DFT results

Formula, Symmetry, Case, Functional, Remark, Result
SnSSe, -, isolated sheet, LAK, doubtful, ionization potential (IP) 6.6 eV
PtPd2Cd, C2/m, +0.75% biaxial strain in the (100) plane, PET-MAD-S 1.6 (machine-learned potential), -, mean atomic volume 16 Å3/atom
NbRuSi, F-43m, -, r2SCAN+rVV10, -, mean atomic volume 17 Å3/atom
ordered WS1.5Se0.5, P3m1, -2.4% biaxial strain in the (0001) plane, PBE+D3(BJ), -, strain energy E_s 19.53 meV per atom; mean in-plane stress σ_∥ (positive = tensile) -7.477 GPa